HSE06 predicts that NbIr2Cu (I4/mmm) has an average DOS within approximately ±0.4 eV of the Fermi level of 0.375 states/eV per atom, a shear modulus (VRH average) of 112.9 GPa, a VRH Young's modulus of 298.2 GPa, a C11 of 377.9 GPa, a C12 of 195.2 GPa and a C13 of 248.0 GPa.
PBEsol gives As substituting for Sb in GaAlSb2 (C222) (1 in 16) an average DOS within approximately ±0.4 eV of the Fermi level of 0.363 states/eV per atom.
HSE06 predicts that the (11-20) surface of SrSn2As2 (R-3m) (4.2 Å film) has an EA of 3.49 eV.
SCAN+rVV10 gives a free-standing 2D crystal of TeSe2 an IP of 5.85 eV.
LDA predicts that the (10-10) surface of CaCu2Ge (P63/mmc) (7.1 Å film) (remark: doubtful: it includes the strain energy of another functional's geometry) has an E_surf of 1.36 J m⁻².
HSE06 gives the (0001) surface of Fe3Ir (R-3m) (3.4 Å film) an average DOS within approximately ±0.2 eV of the Fermi level of 0.347 states/eV per atom, a spin polarization P close to the Fermi level of -11.16 % and a maximum site-projected spin moment of 3.321 Bohr magnetons.
SevenNet-0 (machine-learned potential) predicts that a neutral Pd antisite on the Ta site in TaPd9Zn2 (#123) (48-atom cell, from the pure elements) has an energy of formation of 1.67 eV.
mBEEF predicts that the (100) RbLi2F3 surface (#71) (7.7 Å film) has a calculated E_g^dir of 6.501 eV.
PBEsol predicts that a substitutional N impurity at the O site (site 5 of 5) in SrBiAsO5 (#2) (1 in 30) has a calculated width of the largest electronic gap close to E_F of 2.566 eV and a calculated energy separation between the highest filled and lowest empty states of 0.421 eV.
HSEsol predicts that a substitutional Ta impurity at the Zr site in Zr4Ru7Si6 (#229) (1 in 8) has an average DOS within approximately ±0.4 eV of the Fermi level of 0.394 states/eV per atom.
TASK gives K2S3 (#36) a calculated E_g^dir of 2.375 eV.
r2SCAN gives a substitutional C impurity at the S site in Hf2S (#194) (1 in 8) an average DOS within approximately ±0.4 eV of the Fermi level of 0.319 states/eV per atom.
r²SCAN+D3(BJ)-ATM predicts that a neutral Sc-site vacancy (site 2 of 2) in YSc2AlO6 (#146) (40-atom cell) has a calculated width of the largest electronic gap close to E_F of 4.261 eV and a calculated energy separation between the highest filled and lowest empty states of 0.441 eV.
r²SCAN+D3(BJ) gives the (100) Sr2CuGe2O7 surface (#113) (8.3 Å film) an IP of 4.45 eV.
LDA predicts that a free-standing 2D crystal of PbB2O3F2 (#157) (1 layer) (remark: doubtful) has an IP of 10.56 eV.
SOGGA gives Nb5VIrAu (#25) an average volume per atom of 16.3 A^3/atom.